We ran r2SCAN+rVV10 on single Pd atom on free-standing monolayer 1H-MoTe₂ with one Te of the top layer substituted by O (adatom arriving from the upper side, at its relaxed position, 63-atom periodic layer) and found that its HOMO energy relative to the vacuum level on the atom's side is -4.99 eV and its LUMO energy relative to the vacuum level on the atom's side is -3.90 eV. We ran r2SCAN+rVV10 on one Ca atom on a free-standing 1H-MoS₂ monolayer with a top-bottom S vacancy pair at the closest possible separation (adsorbed state, 79-atom supercell of the sheet) and found that its HOMO energy relative to the vacuum level on the atom's side is -4.69 eV and its LUMO energy relative to the vacuum level on the atom's side is -3.95 eV. We ran HSE06+rVV10 on r2SCAN+rVV10 geometries on one Sc atom on free-standing monolayer 1H-WSe2 with one W vacancy (where it lands from above, in a periodic sheet of 80 atoms) and found that its HOMO energy relative to the vacuum level on the atom's side is -4.68 eV and its LUMO energy relative to the vacuum level on the atom's side is -3.82 eV. We ran r2SCAN+rVV10 on single Na atom on free-standing monolayer 1H-WSe₂ with one Se of the top layer substituted by O (adatom arriving from the upper side, at its relaxed position, 81-atom periodic layer) (remark: the spin state depends on the k-mesh) and found that its HOMO energy relative to the vacuum level on the atom's side is -3.29 eV and its LUMO energy relative to the vacuum level on the atom's side is -3.22 eV. We ran r2SCAN+rVV10 on free-standing pristine monolayer InSe and found that its highest occupied level relative to vacuum is -6.32 eV and its LUMO energy relative to the vacuum level is -4.19 eV. When 1H-WS₂ monolayer, free-standing, with two side-by-side S vacancies in the upper S plane and one Cu atom (adatom arriving from the upper side, at its relaxed position, 79-atom periodic layer) is calculated with HSE06+rVV10 on r2SCAN+rVV10 geometries, the HOMO energy relative to the vacuum level on the atom's side is -5.20 eV and the LUMO energy relative to the vacuum level on the atom's side is -4.42 eV. When one Na atom on free-standing monolayer 1T-PtSe2 with two Se vacancies, one in each face and as close as they can be (where it lands, in a periodic sheet of 46 atoms) is calculated with r2SCAN+rVV10, the HOMO energy relative to the vacuum level on the atom's side is -4.72 eV and the LUMO energy relative to the vacuum level on the atom's side is -4.23 eV. We ran HSE06+rVV10 on r2SCAN+rVV10 geometries on single Mo atom on freestanding 1H-WS₂ monolayer with one S vacancy in the top S layer (adatom arriving from the upper side, at its relaxed position, 80-atom periodic layer) and found that its HOMO energy relative to the vacuum level on the atom's side is -5.76 eV and its LUMO energy relative to the vacuum level on the atom's side is -4.13 eV. We ran HSE06+rVV10 on r2SCAN+rVV10 geometries on one Mo atom on a free-standing 1H-MoTe₂ monolayer with a top-bottom Te vacancy pair at the closest possible separation (adsorbed state, 61-atom supercell of the sheet) and found that its HOMO energy relative to the vacuum level on the atom's side is -5.04 eV and its LUMO energy relative to the vacuum level on the atom's side is -4.16 eV. When free-standing monolayer 1H-MoS2 with one S vacancy in the upper face, at 6% biaxial tension (2D periodic supercell with 80 atoms) is calculated with r2SCAN+rVV10, the highest filled level relative to the vacuum (upper face) is -5.76 eV and the lowest empty level relative to the vacuum (upper face) is -5.29 eV. When single Ni atom on freestanding 1H-MoSe₂ monolayer with one Se vacancy in the top Se layer (adatom arriving from the upper side, at its relaxed position, 80-atom periodic layer) is calculated with r2SCAN+rVV10, the HOMO energy relative to the vacuum level on the atom's side is -5.46 eV and the LUMO energy relative to the vacuum level on the atom's side is -4.29 eV. We ran HSE06+rVV10 on r2SCAN+rVV10 geometries on single W atom on freestanding 1T-PtS₂ monolayer with two S vacancies at nearest sites on opposite faces (adsorbed state, 46-atom supercell of the sheet) and found that its HOMO energy relative to the vacuum level on the atom's side is -6.20 eV and its LUMO energy relative to the vacuum level on the atom's side is -5.47 eV.